Compound	Symmetry	System	Functional	Remark	Result
ordered PtSe1.75Te0.25	No. 8	-	LDA	-	density of electronic states g(E) within roughly 0.4 eV on either side of the Fermi level 0.312 states/eV per atom
NbWV2O8	Cmm2	+2.4% biaxial strain in the (100) plane, other dimensions held	PBE	-	density of electronic states g(E) within roughly 0.4 eV on either side of the Fermi level 0.442 states/eV per atom; degree of spin polarisation around EF 32.15 %; maximum atom-resolved spin moment 1.754 Bohr magnetons
ZrV5CN5	No. 156	+2% (0001) biaxial strain	PBE	-	density of electronic states g(E) within roughly 0.4 eV on either side of the Fermi level 0.506 states/eV per atom
ordered PdSi0.25Ge0.75	No. 11	at a pressure of 3 GPa	r2SCAN	-	density of electronic states g(E) within roughly 0.4 eV on either side of the Fermi level 0.261 states/eV per atom
Sc2TaNbRu4Si4	No. 6	under +2.25% shear between [001] and [100]	PBEsol	-	density of electronic states g(E) within roughly 0.4 eV on either side of the Fermi level 0.576 states/eV per atom
NbMo3S8	No. 44	under uniaxial strain of -2.4% in the [100] direction	GFN1-xTB (tight binding)	-	density of electronic states g(E) within roughly 0.4 eV on either side of the Fermi level 0.303 states/eV per atom; energy relative to the unstrained structure 4.055 meV per atom; tension-positive uniaxial stress -3.435 GPa
FeB2N3	No. 155	antiferromagnetic order between adjacent (10-10) planes	r2SCAN	-	density of electronic states g(E) within roughly 0.4 eV on either side of the Fermi level 0.217 states/eV per atom; maximum atom-resolved spin moment 2.860 Bohr magnetons
ordered W0.375Mo0.625N	No. 156	-	optB88-vdW	doubtful: the average over energy may be far from the value at the Fermi level itself, and can even change the other way	density of electronic states g(E) within roughly 0.4 eV on either side of the Fermi level 0.399 states/eV per atom